Crystal & Symmetry & System & Method & Remark & Result & experimental value \\
\hline
CaBiFeO4 & Pca21 & - & r2SCAN+U & - & volume 13.3 Å³ per atom & - \\
Ti3Mo18Re6Se32 & R3 & - & DFT-PBEsol & - & largest atomic moment 0.39 μB; magnetisation 0.02 T; size of the spin polarisation at Fermi level 92 %; lead of parallel spins over the best other order 8 meV per magnetic atom & - \\
LiCu$_{3}$Al$_{4}$Te$_{8}$ & P$\bar{4}$ & - & DFT-r2SCAN & - & bulk modulus 49 GPa & - \\
CaZn$_{3}$Fe$_{8}$O$_{16}$ & C2 & (100) surface plane & r2SCAN+U & may be polar & surface energy 1.19 J/m² & - \\
Na$_{3}$CdOF$_{3}$ & P4/mmm & - & DFT-r2SCAN & - & volume 12.3 Å³ per atom & - \\
Cr2GeO5 & Cc & - & r2SCAN+U & - & density 5.39 g/cm³; energy above competing phases 39 meV/atom & - \\
Cu$_{6}$FeO$_{8}$ & Fm$\bar{3}$m & - & the RPA on a reaction (on r2SCAN's orbitals, with some energies from r2SCAN) & from its rivals & mean voltage with Li down to 0.05 V by the RPA 1.94 V & - \\
ScInN & P4$_{2}$/m & - & DFT-r2SCAN & - & density 5.39 g/cm³; energy above competing phases 504 meV/atom; cohesive energy 4.69 eV/atom; states at Fermi level 0.29 per eV per atom & - \\
GeO$_{2}$ (germania) & P2$_{1}$/c & - & DFT-HSE06 & - & energy of formation -1.67 eV per atom & GeO2 (phase not stated): formation enthalpy -128.6 kcal/mol (298 K) \\
V$_{5}$Tc$_{5}$O$_{24}$ & C2 & transition: Curie & HSE06 fit to orders, Monte Carlo & - & Curie temperature by the fit to orders in HSE06 159 K & - \\
Ir$_{6}$Ge & P2$_{1}$/m & - & DFT-r2SCAN & - & energy of formation -0.06 eV per atom & - \\
VGe$_{2}$ (vanadium digermanide) & P6$_{2}$22 & - & DFT-r2SCAN & - & shear modulus 114 GPa; Young's modulus 271 GPa & - \\